Computed values

1. low-density non-crystalline InGaZnO4 (mass density 5.24 g/cm³), O atom (bonded to 1 In, 1 Ga and 2 Zn; 3.45 Å from the defect) at an O vacancy (charge 0; the missing O was bonded to 1 Ga and 3 Zn; nearest metals Ga at 1.6 Å, Zn at 1.7 Å, Zn at 2.5 Å, Zn at 2.6 Å and Zn at 3.7 Å): LAK on r²SCAN geometries (remark: such values missed their lab check; a learned potential made the glass) C_Q (e²qQ/h) of ¹⁷O -2.04 MHz